First-principles data

4H-SiC (P63mc, no. 186), Co on the Si site (Co_Si), 4H polytype, hexagonal (h) Si site, charge -2, 3 unpaired electrons by DFT (PBEsol) (remark: from a small supercell, whose images affect the defect strongly) → distance from Co to C (the 3 nearest C) 1.97 Å, stretching force constant between Co and C (the 3 nearest C) 7.4 eV/Å², distance from Co to C (the 4th nearest C) 1.98 Å, stretching force constant between Co and C (the 4th nearest C) 7.3 eV/Å²